Calculations on the reaction Ru(tmm)(CO)3 → Ru(tmm)(CO)2* + CO* (Ru(tmm)(CO)3 = tricarbonyl(trimethylenemethane)ruthenium) at a full inhibitor layer of butanethiol (bound by BuSH → C4H9* + S* + ½ H2; 2.7 per nm²), less one molecule per cell, on clean W(110) (in-plane cell area 1.48 nm², pressure of the gas 10 Pa) with transition-state theory on optB88-vdW//r2SCAN+rVV10 (remark: not checked against measurements; an unconfirmed saddle; the inhibitors move aside, over an unknown barrier; the product can fall back, so it assumes a further step that takes 1 s; with estimated vibrations) yield a base-10 logarithm of the per-site net rate in s⁻¹ at 150 °C, assuming no competing reactions of -2.2, a base-10 logarithm of the per-site net rate in s⁻¹ at 250 °C, assuming no competing reactions of -1.9 and a base-10 logarithm of the per-site net rate in s⁻¹ at 350 °C, assuming no competing reactions of -1.7.

Calculations on a Zn atom (bonded to 4 O; 3.33 Å from the defect) at interstitial H (charge +1; as a hydroxyl; nearest metals In at 2.4 Å, In at 2.6 Å, Zn at 2.8 Å, Zn at 2.8 Å and Ga at 2.8 Å) in InGaZnO$_4$ quenched into the amorphous state at 270 K ps⁻¹ with HSE06 on r2SCAN geometries (remark: such values missed their lab check; a learned potential made the glass; the sign means little, as η is near 1) yield a nuclear quadrupole coupling constant C_Q of ⁶⁷Zn of -24.7 MHz.

With ωB97M-V/C-PCM//B3LYP-D4, we obtain for Sc-O bond breaking by HF(aq) in Sc$_2$O$_3$ modeled as a Sc(OH)F(H$_2$O)-OSc(OH)$_2$(H$_2$O) cluster (3 extra explicit H2O, [etchant] = 1 M, incoming ligand coordinates to the metal first) (remark: this method missed its lab check; the metal has fewer neighbors than in many solids, so may react far more easily than its film; the metal may hold too few waters; ωB97M-V's barriers on metals are below measured ones; forms with a further bridge, which can be much lower, were left out) a Gibbs energy of activation at 25 °C taken as the largest increase from the reactants or any preceding minimum of 40.6 kJ mol⁻¹ and a log₁₀(k$_{TST}$/s⁻¹) per bond (25 °C, [etchant] = 1 M) of 5.7.

Calculations on the F$_{i}$–H$_{i}$ complex in monoclinic zirconium oxide (charge +1, spin 1/2, about C1 symmetry, nucleus: Zr with 7 O at 2.07 to 2.24 Å, 2.19 Å from the atom with the most spin) with PBEsol on HSE06 geometries yield a ⁹¹Zr quadrupole coupling constant C$_Q$ of -33.8 MHz and an atomic spin population (Voronoi partitioning) of -0.013 electrons.

Calculations on P-for-Al substitution at the coincidence-site-lattice interface of NiAl(110) with O-terminated α-quartz SiO$_2$(0001) (one impurity atom per 1.74 nm², near-coincidence match of 15:8 surface cells, in-plane rotation 30°, misfit accommodated by straining SiO$_2$ 2.9% and 0.8%) with RPBE (remark: the same calculation in r2SCAN missed its lab check; an idealized interface, with no sites tried inside the SiO2; the partner has distorted; the conductor would break within itself first; the fracture surfaces are metastable; the bare oxygen-rich face may have a lower form) yield an effect of solute on work of separation, per solute atom, Rice-Wang (positive = cohesion-enhancing, negative = embrittling), NiAl-side fracture surface carrying the solute of -1.09 eV.

Calculations on the gas-phase dissociative electron attachment e⁻ + CuMe2 → CuMe + CH3⁻ with r2SCAN-D4//ωB97X-D3(BJ) (remark: not checked against measurements; the double hybrid and the other functionals disagree) yield a thermochemical onset at 0 K of 1.54 eV.

Calculations on the elementary step Mo(NH$_2$)Cl$_3$* → Mo(HCl)(NH)Cl$_2$* on β-Mo$_2$N(001) with Mo/N termination with rev-vdW-DF2 (remark: this method missed its lab check) yield an activation energy from the adsorbed reactant of 2.80 eV.

With one-shot HSE06 on r2SCAN+rVV10 orbitals and geometries, we obtain for a freestanding (111)-oriented cubic fluorite CeO$_2$ (Fm-3m) film 3 cation layers thick (uncovered surfaces) (remark: this method missed its lab check; the k-mesh can miss a band edge) an ionisation energy from the bulk band edge (mean of both faces) of 7.20 eV.

With HSE06 on r2SCAN geometries, we obtain for an O atom (bonded to 4 In; 2.70 Å from the defect) at an O vacancy (charge +2; the missing O was bonded to 3 In; nearest metals In at 2.3 Å, In at 2.5 Å, In at 2.6 Å, In at 2.6 Å and Ga at 3.5 Å) in In-Ga-O in the amorphous phase (In:Ga at. ratio 3:1) (remark: such values missed their lab check; a learned potential made the glass) a ¹⁷O quadrupole coupling constant (C_Q) of 4.53 MHz.

Calculations on the reaction CH$_2$CHCHCO* + O* → CHCHCHCO* + OH* on the Rh(111) surface with optB88-vdW//rev-vdW-DF2 (remark: not checked against measurements) yield a reaction energy with each species adsorbed separately of 0.44 eV.

Calculations on Mg-doped tetragonal (P42/nmc) ZrO$_2$ with Mg on 3.12% of cation sites and compensating vacancies on 1.56% of O sites (ε$_{xx}$ = ε$_{yy}$ = -1% referred to the polar phase's (111) plane, this phase's own lowest-energy orientation, one SQS realization, Zr$_{31}$MgO$_{63}$) with DFT (r2SCAN) (remark: the same calculation in r2SCAN+rVV10 missed its lab check) yield a total energy relative to the ferroelectric orthorhombic (Pca2_1) film of 16.6 meV per formula unit.

With RPBE//rev-vdW-DF2, we obtain for MoO$_2$Cl$_2$(a) → MoO$_2$Cl(a) + Cl(a) on Si-terminated t-MoSi$_2$(112) predosed to a coverage of 12.1 O atoms/nm² (1.24 nm² of surface per periodic cell) (remark: the surface itself rearranges; an adsorbed state may be short-lived; it may split as it lands; the layer has a lower arrangement that the search missed; the saddle has no imaginary mode on a rigid slab; the layer rearranges into a higher form than its reference, and a lower one may exist; may include a further rebuilding of the surface; DFT didn't follow the whole path) an activation energy from the adsorbed reactant of 3.14 eV.

With DD-PBE0 on HSE06 geometries, we obtain for the B$_{Si}$–C$_{Si}$ complex in beta-trisilicon tetranitride (charge 0, spin 1/2, about C1 symmetry, nucleus: B with 4 N at 1.56 to 1.80 Å, part of the defect, 4.08 Å from the atom with the most spin) a ¹¹B isotropic HFCC of -0.03 MHz, a dipolar hyperfine coupling T of ¹¹B (A∥ = a$_{iso}$ + 2T) of 0.30 MHz, a boron-11 quadrupole coupling constant (QCC) of 1.61 MHz and an atomic spin population (Voronoi partitioning) of 0.000 electrons.

With hybrid DFT (HSE06), we obtain for an O vacancy with added F near the interface of amorphous HfO2 on amorphous InGa3Zn2O8 (0.7 Å into the amorphous InGa3Zn2O8 from interface 2) (remark: one site in one model) a total spin moment in charge state +1 of 0.00 μB, a nearest-neighbour distance of the F atom (F–Ga), q = +1 of 2.092 Å and an IAO charge on the fluorine atom (q = +1) of -0.57 e.

With RPBE on r2SCAN+rVV10 geometries, we obtain for Cr single atom on pristine 1H-phase MoTe$_2$ monolayer, free-standing (remark: not checked against measurements; the top is a crossing of two electronic states; a trap on the path costs more to leave; assumes that the spin changes freely) an energy barrier for passing through the monolayer from the landing site of 1.48 eV.

With B3LYP-D4/C-PCM, we obtain for the second transition state in the aqueous oxidation of the In-P bond of In(OH)2(H2O)-PH2 (a cluster model of InP) by H2O2 (3 further explicit waters, etchant at 1 mol/L, multistep oxidation; at this point: 2 H transfers) an In–P(leaving group) distance of 2.571 Å and an imaginary frequency magnitude of 595 cm⁻¹.

Calculations on the second transition state in the aqueous oxidation of the Ge-H bond of Ge(OH)3-H by peracetic acid (3 further explicit waters, etchant at 1 mol/L, multistep oxidation; at this point: H-O forms, Ge-H breaks and O-O breaks) with ωB97M-V/SMD//B3LYP-D4 (remark: probably too high, as this functional overestimates saddles with a long O-O bond) yield a Ge-H WBO (bond to leaving group) of 0.55, a charge of the central Ge in Knizia's intrinsic atomic orbital scheme of 1.55 e and a charge of the departing H atom in the intrinsic atomic orbital basis of -0.02 e.

Calculations on a C atom (bonded to H, N and C, and to Si of the surface) of intact adsorbed pyrrole on bare C54-TiSi2(001) (coverage 0.64 per nm²) with r2SCAN ΔSCF on r2SCAN+rVV10 geometries (remark: not checked against measurements; the thin slab distorts; the surface is metastable, as it has a lower form) yield a core-level C 1s binding-energy shift (relative to C bonded to H, N and C in gaseous pyrrole, after adding the adsorbate-free surface's work function) of -1.82 eV, an initial-state part of the C 1s shift (relative to C bonded to H, N and C in gaseous pyrrole, after adding the adsorbate-free surface's work function) of 0.84 eV and a final-state (screening) part of the C 1s shift (relative to C bonded to H, N and C in gaseous pyrrole, after adding the adsorbate-free surface's work function) of -2.66 eV.

Calculations on perovskite-structured CaTiO$_3$ ((111) film at +2% biaxial strain, space group Pc) with r2SCAN+rVV10 (remark: not checked against measurements) yield a strain energy E$_{strain}$ relative to the zero-stress cell of 39.0 meV per formula unit and an in-plane stress (σ$_{xx}$ + σ$_{yy}$)/2 (tensile positive) of 5.6 GPa.

With RPBE//rev-vdW-DF2, we obtain for the reaction cyclo[CH(SiH)CHCHCHCH]* → cyclo[CH(Si)CHCHCHCH]* + H* on Si-terminated MnP-type RhSi(011) (axes b < a < c) (remark: not checked against measurements) a reaction energy with each species adsorbed separately of 0.16 eV.

Calculations on an N atom (bonded to 2 C and Ta; N-C 1.45 Å, N-Ta 2.08 Å) of intact adsorbed Ta(NMe2)5 on bare Ir(111) (coverage 0.98 per nm²) with r2SCAN ΔSCF on r2SCAN+rVV10 geometries (remark: not checked against measurements; partly dissociated, with a bond stretched by over 18%) yield an initial-state part of the N 1s shift (relative to N bonded to 2 C and Ta in gaseous Ta(NMe2)5, 1.45, 1.45 and 2.04 Å from its heavy neighbours, after adding the adsorbate-free surface's work function) of 2.08 eV.

With DLPNO-CCSD(T)/CBS//B3LYP-D4 plus ωB97M-V/SMD solvation, we obtain for the transformation of Sn(OH)$_3$(OSn(OH)$_3$) into Sn(OH)$_3$(OS(O)$_2$(OH)) by aqueous H$_2$SO$_4$ with release of Sn(OH)$_4$ (undissociated solutes at 1 mol L⁻¹ in pure water, no explicit solvent molecules) (remark: checked against only a few measurements) a Gibbs free energy change for the reaction at 25 °C of -19.0 kJ mol⁻¹.

With detailed balance with unit sticking on rev-vdW-DF2, we obtain for SiF$_3$I on Si-terminated NbSi$_2$(10$\bar{1}$2) (remark: this method missed its lab check on binding energies) a desorption rate constant at 200 °C, log10(k/s⁻¹) of 13.0, a desorption rate constant at 300 °C, log10(k/s⁻¹) of 13.4 and a desorption rate constant at 400 °C, log10(k/s⁻¹) of 13.7.

Calculations on the Ga(OH)$_2$⁻ + H dissociation channel of electron attachment to an isolated GaH(OH)$_2$ molecule with CCSD(T)//ωB97X-D3(BJ) (remark: not checked against measurements) yield a thermochemical onset at 0 K of 1.34 eV.

With ωB97M-V//ωB97X-D3(BJ), we obtain for the Cl⁻ + GeI$_2$ dissociation channel of isolated GeClI$_2$⁻ (remark: not checked against measurements) a dissociation energy (T = 0 K) of 2.45 eV.

Calculations on wurtzite GaN alloyed with Sc at 58.3% of the cation sites (stress-free, Sc$_{28}$Ga$_{20}$N$_{48}$ SQS supercell, one configuration) with DFT-PBEsol (remark: not checked against measurements) yield a c-axis longitudinal acoustic velocity with piezoelectric stiffening of 6.59 km/s.

Calculations on In/Nb co-substituted Pca2₁ ZrO$_2$ (In on 3.12% of cation sites, Nb on 3.12% of cation sites) (fully relaxed, one Zr$_{30}$InNbO$_{64}$ special quasirandom structure (SQS), single-domain, x_1 along the long axis and x_3 along P, with P referenced to fluorite) with DFT-PBEsol (remark: not checked against measurements) yield a d33 piezoelectric coefficient of -2.4 pm/V, a d31 piezoelectric coefficient of -3.2 pm/V, a d32 piezoelectric coefficient of -2.9 pm/V, a d15 piezoelectric coefficient of -3.4 pm/V, a d24 piezoelectric coefficient of 9.8 pm/V and a d$_{33}$,f of a substrate-clamped film along the c axis of -4.40 pm/V.

Calculations on Si–O bond hydrolysis of the low-k SiCOH model cluster Si(CH$_3$)$_2$(OH)-OSiH$_3$ in liquid water (in pure water, 3 extra waters treated explicitly, associative pathway other than the most favorable one found) with r2SCAN-D4/SMD//B3LYP-D4 (remark: this method missed its lab check) yield a Gibbs energy of activation at 25 °C taken as the largest increase from the reactants or any preceding minimum of 115.5 kJ mol⁻¹.

Calculations on the Si$_{i}$ defect in diamond cubic elemental silicon [Fd$\bar{3}$m] (charge +2, Td symmetry, atom: the defect's Si, with 10 Si as neighbours) with DFT (r2SCAN) yield an ω$_E$ (stiffest axis, all other atoms clamped) of 242 cm⁻¹, an Einstein wavenumber along the intermediate principal axis (all other atoms fixed) of 242 cm⁻¹, a ν̃_E (softest axis, all other atoms fixed) of 241 cm⁻¹ and a highest local vibrational mode (LVM) frequency with only this atom allowed to move (64-site supercell, single-k-point sampling) of 241 cm⁻¹.

Calculations on the V$_{C}$ defect in 4H-carborundum [P6$_3$mc] (at the k site of C, total magnetic moment 0 μ_B for q = 0 and 1 μ_B for q = -1) with DD-r2SCAN (remark: one charge is never the lowest (negative U)) yield a configuration coordinate displacement ΔQ for the 0/-1 transition of 2.48 amu^½ Å and a maximum ionic displacement between the 0 and -1 charge states of 0.28 Å.

Calculations on the gas-phase reaction Al(CH3CH(CH3)O)(CH3)2 + Si(OH)(OSiH3)3 → Al(CH3CH(CH3)O)(CH3)(OH) + Si(CH3)(OSiH3)3 (second reactant: a molecular model of a lone silanol; surface modeled: silica) with PW6B95-D3(BJ)//ωB97X-D3(BJ) (remark: not checked against measurements) yield a heat of reaction ΔH at 298 K of -37.7 kJ mol⁻¹.

With hybrid DFT (HSE06), we obtain for Y substituting for S in free-standing monolayer 2H-WS$_2$ (remark: the spin is unsure; such sites, shapes and spins missed their lab check) a net spin magnetic moment (q = +1) of 2 μB.